Computed values

| Crystal | Space group | Method | Result |
|---|---|---|---|
| CaNiSi | Pnma | r²SCAN | density 4.14 g/cm³; energy relative to competing phases 84 meV per atom; atomisation energy per atom 4.31 eV/atom; DOS(EF) 0.58 per eV per atom |
| LiBe2F5 | C2/c | r2SCAN, of the electrons alone, at long wavelengths | Δn 0.006; refractive index 1.334 |